Simulation summary

According to transition-state theory on HSE06-D3(BJ)//r2SCAN+rVV10, the reaction O-H* + Hf(NMe2)4 → O-Hf(NMe2)3* + HNMe2 (Hf(NMe2)4 = tetrakis(dimethylamido)hafnium) at a full inhibitor layer of (3-aminopropyl)triethoxysilane (bound by APTES + H* → SiC7H18NO2* + C2H6O; 1.4 per nm²) on a-SiO2 with an OH site density of 4.1 sites/nm² (surface cell area 1.45 nm², p = 10 Pa) (remark: not checked against measurements; from a constrained structure, not a true saddle; one patch of a glass that a learned potential made; the slab has a lower form; with estimated vibrations) has an Ea(from adsorbed state, 250 °C) in the Arrhenius rate law of 0.50 eV, a base-10 logarithm of the unimolecular rate constant from the adsorbed state in s⁻¹ at 250 °C of 7.9, a log10 of the reverse rate constant in s⁻¹ at 250 °C of 9.8 and a log10 of the reaction probability at 250 °C of -5.3. According to RPBE, the asymmetric 77° grain boundary (3 -1 0)/(1 1 0) in δ-Ni2Si (remark: not checked against measurements; may depend on the cell's size) has a grain boundary energy (γgb) of 0.83 J/m^2. At the scalar-relativistic CCSD(T) level, an isolated system of two neutral gold atoms (lowest-lying state found, classical elastic scattering, repulsive part of the interaction, vs. relative kinetic energy) (remark: not checked against measurements) shows a momentum-transport cross section for collisions at 100 eV of 5.98 Å² and a momentum-transport cross section for collisions at 300 eV of 3.98 Å². According to RPBE//rev-vdW-DF2, the reaction C2H2* → CHC* + H* on Rh(111) precovered with 4.0 CH3C per nm² (1.01 nm² cell) (remark: not checked against measurements) has a ΔE_rxn (species adsorbed separately) of 0.36 eV. According to rev-vdW-DF2//r2SCAN+rVV10, the reaction Mo(NtBu)2(NMe2)2 → C12H29MoN4* + H* (by C-H scission; Mo(NtBu)2(NMe2)2 = bis(tert-butylimido)bis(dimethylamido)molybdenum) on bare Cu(111) (1.48 nm² cell) (remark: r2SCAN+rVV10 missed its lab check on barriers) has a reaction barrier from the adsorbed state of 1.06 eV and an apparent activation energy relative to the separated reactants of -0.17 eV. At the r2SCAN on PBEsol geometries level, B atoms dispersed at random in the lattice interstices of Al (space group Fm-3m, #225) (2.9 defects per 100 lattice sites) shows a DOS at EF of 0.37 states/(eV atom). At the r2SCAN+rVV10 level, cubic zinc-blende AlN with 4.17% of the cations substituted by Li and 4.17% by V (stress-free, Al44Li2V2N48 SQS supercell, one configuration) (remark: not checked against measurements) shows a lattice constant a of 4.376 Å. According to rev-vdW-DF2, the dissociation of adsorbed NH3 into adsorbed NH2 and H on O-precovered Ru(0001) (11.8 O atoms per nm²) (A = 1.02 nm²) (remark: not checked against measurements) has a ΔE_rxn (species adsorbed separately) of 1.33 eV. According to optB88-vdW//rev-vdW-DF2, the reaction MoF6(g) + 3/2 N2H4(g) → Mo(s) + 3/2 N2(g) + 6 HF(g) (remark: this method missed its lab check, putting depositions too far uphill) has an E_elec(products) − E_elec(reactants) of 1.37 eV, a ΔG_rxn (200 °C, each gas at 1 bar) of -2.34 eV, a ΔG_rxn (300 °C, each gas at 1 bar) of -3.03 eV and a ΔG_rxn (400 °C, each gas at 1 bar) of -3.74 eV. At the RPBE//rev-vdW-DF2 level, bond scission in CH3CHCHC* yielding CH3CCHC* + H* on Si-terminated HfSi(210) (axes chosen so that b < c < a) shows an Ea from the adsorbed reactant of 1.32 eV. At the PBE0-D3(BJ)/SMD//B3LYP-D4 with 12 explicit outer waters level, the complexation reaction [MnF5(H2O)]²⁻ + F⁻ = [MnF6]³⁻ + H2O in water (remark: the same calculation in ωB97M-V/SMD missed its lab check; the method's mean absolute error on like measurements is 2.2 log units) shows a base-10 logarithm of the binding constant K at 25 °C of -5.0. According to transition-state theory on optB88-vdW//r2SCAN+rVV10, the reaction [C5HF6O2]* + RuO4 → [C5HF6O2]O2RuO2* at a full inhibitor layer of hexafluoroacetylacetone (enol) (bound by Hhfac + NH2* → C5HO2F6* + NH3; 1.7 per nm²) on a-Si3N4 with 4.3 NH2/nm² and 4.3 NH/nm² (surface cell area 1.16 nm², p = 10 Pa) (remark: not checked against measurements; its edge-sharing tetrahedra may be unusually reactive; its electronic state is in doubt; one patch of a glass that a learned potential made; the slab has a lower form; with estimated vibrations) has a log10 of the reverse rate constant in s⁻¹ at 250 °C of 4.2. At the rev-vdW-DF2 level, the reaction cyclo[C(CH2CH3)(O)CHCHCHCH]* → (EtCp)* + O* on Ni(111) (remark: this method missed its lab check) shows an Ea from the adsorbed reactant of 0.34 eV. According to r2SCAN+rVV10//rev-vdW-DF2, MoSi2-type Ti2Zn (space group I4/mmm) (remark: not checked against measurements) has an E_f of -0.20 eV atom⁻¹. At the r2SCAN meta-GGA level, an O atom (bonded to 1 In and 2 Ga; 2.84 Å from the defect) at interstitial H (charge -1; as H on metal; nearest metals Zn at 1.7 Å, In at 1.8 Å, Zn at 2.9 Å, In at 3.2 Å and Ga at 3.3 Å) in InGaZnO4 (amorphous, low density, 4.75 g/cm³) (remark: such values missed their lab check; a learned potential made the glass; usually not the lowest form at this charge) shows a ¹⁷O C_Q of 5.50 MHz and an electric-field-gradient (EFG) asymmetry η of 0.25. According to DD-RSH-CAM, interstitial W in wurtzite GaN (space group P63mc) (remark: a lower state may be missing; spin-orbit coupling matters here, and is left out; less sure for a partly filled d or f shell; an unsure finite-size correction; this method missed its lab check) has an ε(5+/4+) − Ev of 0.66 eV and an Ec − ε(5+/4+) of 2.98 eV. At the optB86b-vdW on r2SCAN geometries level, interstitial aluminum diffusion in B2Zr (space group P6/mmm, #191) (remark: not checked against measurements) shows an energy cost of the true interstitial over the most stable form, where it replaces a host atom on its site of 3.62 eV. According to ωB97M-V/SMD//B3LYP-D4 with 12 explicit outer waters, [MoOF(OH)2(H2O)2] in aqueous solution (octahedral, S = 1/2) has a net IAO charge on the outer-sphere waters of 0.17 e. According to transition-state theory on r2SCAN+rVV10, the reaction O-H* + AlMe2Cl → O-AlMeCl* + CH4 (first ligand exchange) on hydroxylated α-Al2O3(0001), with 15.3 bridging OH per nm² (1.37 nm² cell) (remark: this method missed its lab check on barriers) has a log₁₀ of the first-order rate constant for reaction from the adsorbed state, in s⁻¹, at 100 °C of 5.5, a log₁₀ of the first-order rate constant for reaction from the adsorbed state, in s⁻¹, at 200 °C of 7.0, a log₁₀ of the first-order rate constant for reaction from the adsorbed state, in s⁻¹, at 300 °C of 8.0 and a log₁₀ of the first-order rate constant for reaction from the adsorbed state, in s⁻¹, at 400 °C of 8.7. According to r2SCAN meta-GGA, a Ga atom (with a share of the trapped electrons; neighbours O at 1.87, 1.90 and 1.97 Å; nearest metal In at 2.65 Å; 1.51 Å from the defect) at an O vacancy (charge 0; the missing O was bonded to 1 In and 2 Ga; nearest metals Ga at 1.5 Å, In at 1.7 Å, Ga at 2.9 Å, In at 3.0 Å and Zn at 3.2 Å) in amorphous In-Ga-Zn oxide (In:Ga:Zn = 4:2:3) (remark: not checked against measurements; a learned potential made the glass; with the core hole its sign may differ) has a ΔEB(Ga 1s, initial state) with respect to the pristine-film Ga average of 0.18 eV and a ΔEB(Ga 1s, initial state) with respect to the same site in the defect-free cell of 0.19 eV. At the PBEsol on rescaled r2SCAN geometries level, a free-standing (001) nanofilm (thickness 1.07 nm) of Si2Ti (space group Fddd, #70) (5-atomic-layer slab, current in the [100] direction at 300 K, axes chosen so that a < b < c) (remark: not checked against measurements; functionals differ widely on its moments) shows a ballistic conductance per unit width at E − EF = -0.2 eV of 5.79 G₀/nm, a ballistic conductance per unit width at E − EF = -0.1 eV of 5.95 G₀/nm, a ballistic conductance per unit width at E − EF = +0.1 eV of 7.92 G₀/nm and a ballistic conductance per unit width at E − EF = +0.2 eV of 8.82 G₀/nm. According to ωB97M-V/SMD//B3LYP-D4 with no outer waters, the aqueous conversion of [Cu(C2H7NO)(OH)(H2O)2]⁺ (square pyramidal, doublet, ligand bound by 1 alcohol OH and 1 amine N, protonated at coordinated alcohol O) to [Cu(C2H6NO)(H2O)3]⁺ (square pyramidal, doublet, ligand bound by 1 alcohol O and 1 amine N) (balanced by liquid water; ligand, in any protonation state: ethanolamine) (remark: not checked against measurements) has a ΔG⦵ at 25 °C of -0.9 kJ/mol. According to DD-PBE0 on r2SCAN geometries, amorphous HfO2 with one added Ru atom (in charge state +1, EF = (E_VBM + E_CBM)/2, averaged over the most favourable site per cell) (remark: not checked against measurements; a learned potential made the glass) has an E_sol (ref. free Ru atom) of -3.00 eV. At the HISS level, missing O atom with 2 H atoms added, near the boundary of monoclinic HfO2(001) on amorphous SiO2 (within monoclinic HfO2, 1.5 Å away from interface no. 1) (remark: one site in one model; a metastable level in HSE06; the same calculation in HSE06 missed its lab check) shows a trap energy above the monoclinic HfO2 valence band, +2/+1 transition of 5.29 eV and a trap energy above the monoclinic HfO2 valence band, +1/0 transition of 3.48 eV. According to r2SCAN+rVV10, wz-Al0.67Sc0.33N with a cation-site Gd concentration of 16.7% (stress-free, Al24Sc16Gd8N48 SQS supercell, one configuration) has an effective number of nearest neighbors of Al of 3.9, an average first-shell bond length of Al of 1.921 Å, an effective number of nearest neighbors of Sc of 4.0, an average first-shell bond length of Sc of 2.102 Å, an effective number of nearest neighbors of Gd of 4.1 and an average first-shell bond length of Gd of 2.260 Å. At the a collision-limit estimate on r2SCAN-D4//PBE0-D3(BJ) with Lindemann falloff level, the gas-phase reaction Al(acac)Cl2 → Al(CH3C(O)CHC(CH2)O)Cl2 + H (acac: acetylacetonate) (remark: not checked against measurements) shows a log₁₀ kub (s⁻¹), upper bound at T = 300 °C and p(N2) = 100 Pa of -16.8. According to rev-vdW-DF2, the reaction Al(N(CH3)2)2(dmap)* → Al(N(CH3)2)2* + dmap* on Al/Ni-terminated NiAl(110) (dmap: 1-dimethylamino-2-propoxide) (remark: this method puts whole depositions too far uphill) has a ΔE_rxn (species adsorbed separately) of 0.47 eV. According to transition-state theory on PBEsol with r2SCAN+rVV10's prefactor, one adsorbed Mo atom on the bare (100) surface of MgO (remark: the same calculation in r2SCAN+rVV10 missed its lab check on barriers) has a single-path hopping rate in the most favorable direction at 25 °C of 7.5e+08 s⁻¹, a single-path hopping rate in the most favorable direction at 100 °C of 3.1e+09 s⁻¹, a single-path hopping rate in the most favorable direction at 250 °C of 1.5e+10 s⁻¹ and a single-path hopping rate in the most favorable direction at 400 °C of 3.7e+10 s⁻¹. According to r2SCAN+rVV10, BaTiO3 perovskite (film orientation: (001), biaxial strain: -3%, SG: P4mm, axes: pseudocubic, a ≤ b) (remark: this method missed its lab check; the cell is polar, so this may be a frozen ferroelectric's response; r2SCAN+rVV10 missed a lab check of how strain shifts anatase's soft mode) has a soft TO mode frequency for E ∥ a of 164 1/cm, a wavenumber of the soft transverse optical phonon polarised along b of 164 1/cm, a soft-mode frequency along the c axis of 173 1/cm, a soft-mode fraction of the ionic dielectric constant along a of 0.91, a soft-mode fraction of the ionic dielectric constant along b of 0.91 and a c-axis soft-mode contribution normalized to the c-axis ionic dielectric constant of 0.48. At the ωB97M-V/SMD//B3LYP-D4 with no outer waters and a literature proton hydration energy level, the aqueous equilibrium [LaF4(H2O)3]⁻ ⇌ [LaF4(OH)]²⁻ + 2 H2O + H⁺ (remark: this method missed its lab check; the method's mean absolute error on like measurements is 4.1 log units) shows a pK_a at 25 °C of 13.7 and a standard-state reaction Gibbs free energy (25 °C) of 78.1 kJ/mol. At the HSE06-D3(BJ)//r2SCAN+rVV10 level, the reaction MoCl5 → MoCl4* + Cl* at a full inhibitor layer of (dimethylamino)trimethylsilane (bound by SiMe3(NMe2) + H* → SiC3H9* + C2H7N; 3.9 per nm²) on a-Ta2O5 with an OH site density of 4.7 sites/nm² (supercell area of 1.27 nm²) (remark: not checked against measurements; from a constrained structure, not a true saddle; includes a rearrangement of the surface; one patch of a glass that a learned potential made; the slab has a lower form) shows an apparent activation energy relative to the separated reactants of 2.72 eV and a reaction barrier from the adsorbed state of 3.38 eV. According to r2SCAN meta-GGA, an O atom (of a hydroxyl; neighbours Zn at 1.98 Å (which has 5 O), In at 2.15 Å (6 O); H at 0.982 Å; 0.98 Å from the defect) at interstitial H (charge -1; as a hydroxyl; nearest metals Zn at 2.4 Å, In at 2.7 Å, In at 2.8 Å, Ga at 2.8 Å and Ga at 3.0 Å) in a-InGaZnO (In:Ga:Zn = 1:3:2) (remark: such values missed their lab check; a learned potential made the glass; it may ionize in a larger cell; metals trap two of the electrons, and in HSE06 such forms are almost never as stable as charge +1) has a ¹⁷O C_Q of 5.55 MHz and an electric-field-gradient (EFG) asymmetry η of 0.74.